DFT results

Ta3Ru4Zn (R-3m) was studied in LDA (VWN), where its density of states within about 0.2 eV of the Fermi level equals 0.578 states/eV per atom.
Within HSE06, LaAu7O12 (Im-3) is found to have a density of states within about 0.4 eV of the Fermi level of 0.192 states/eV per atom.